Simulation summary

Calculations on a Ti interstitial defect in diamond cubic Si (Fd-3m, cubic) (charge +2, spin 1, about C3v symmetry, nucleus: Si with 4 Si at 2.34 to 2.42 Å and 1 Ti at 2.51 Å, 2.51 Å from the atom with the most spin) with PBEsol on HSE06 geometries (remark: the isotropic part lacks core polarization) yield an isotropic ²⁹Si hyperfine parameter A_iso of 3.41 MHz and an anisotropic HF interaction constant b for ²⁹Si (defined by A∥ = a + 2b) of 0.52 MHz.